When Cs2ClF [P4/mmm, tetragonal] is calculated with r2SCAN, the average volume per atom is 36.6 Å³/atom.

We ran PBEsol on Mg2Zn8Se8TeS [C2, monoclinic] (remark: doubtful: it relaxed to a cell whose proportions differ from the given one's by over 8%) and found that its average volume per atom is 23.2 Å³/atom.

When Ti2PBi [P63/mmc, hexagonal] is calculated with r2SCAN, the average volume per atom is 18.8 Å³/atom.

When CeNiZn [P-62m, hexagonal] is calculated with PBEsol, the average volume per atom is 17.4 Å³/atom.